DFT results

## dissociation of adsorbed CHNH into adsorbed CNH and H on Ru(10-11)
harmonic transition-state theory on r2SCAN+rVV10//rev-vdW-DF2 results
remark: the same calculation in rev-vdW-DF2 missed its lab check on barriers
log10 of the forward rate constant in s⁻¹ (200 °C): 7.6
log10 of the forward rate constant in s⁻¹ (300 °C): 8.6
log10 of the forward rate constant in s⁻¹ (400 °C): 9.4
log10 of the backward rate constant in s⁻¹ (300 °C, per site at unit coverages): 5.3

## dissociation of adsorbed CHOH into adsorbed COH and H on Mo(110)
harmonic transition-state theory on optB88-vdW//rev-vdW-DF2 results
remark: the same calculation in rev-vdW-DF2 missed its lab check on barriers
log10 of the forward rate constant in s⁻¹ (200 °C): 12.2
log10 of the forward rate constant in s⁻¹ (300 °C): 12.4
log10 of the forward rate constant in s⁻¹ (400 °C): 12.6
log10 of the backward rate constant in s⁻¹ (300 °C, per site at unit coverages): 4.5